First-principles data

| compound | space group | system | observed | functional | remark | result |
|---|---|---|---|---|---|---|
| stannite-type Cu2ZnSiTe4 | - | uniaxially strained by -0.75% along [110] | unstrained Cu2ZnSiTe4 (tetragonal, I-42m): band gap 1.47 eV | LDA | doubtful: the gap is so narrow that the bands may be crossed or inverted | theoretical smallest direct gap 0.111 eV |
| CuCdGaS3 | No. 8 | with the lattice vectors of CuCdAlS3 | - | PBEsol | - | theoretical smallest direct gap 0.284 eV |
| Cu2TlBSe4 | No. 82 | - | - | GW (G0W0@r2SCAN) | - | theoretical smallest direct gap 0.429 eV |
| Bi2Te3 | No. 11 | - | Bi2Te3 (R-3m): smallest direct gap 0.18 eV | WC | - | theoretical smallest direct gap 0.838 eV |
| In3Al2P4Sb | No. 160 | +1.5% (0001) biaxial strain | - | HSE06 | - | theoretical smallest direct gap 0.307 eV; strain energy per atom 4.927 meV/atom; ⟨σ_∥⟩ (tension positive) 2.056 GPa |
| HfPt4S10 | No. 12 | with the lattice vectors of HfSn4S10 | - | rMS-RPBEl | - | theoretical smallest direct gap 1.386 eV |
| K2CaMgP2 | No. 115 | - | - | HSEsol | - | theoretical smallest direct gap 2.325 eV |
| K2AgSb | No. 63 | - | - | HSE06 | - | theoretical smallest direct gap 1.960 eV |